When CoNi2Si6 (P-3m1) (+0.75% biaxial strain in the (0001) plane) is calculated with GFN1-xTB (tight binding), the elastic strain energy is 1.106 meV atom⁻¹ and the average in-plane stress (σxx + σyy)/2 (tensile > 0) is 1.431 GPa.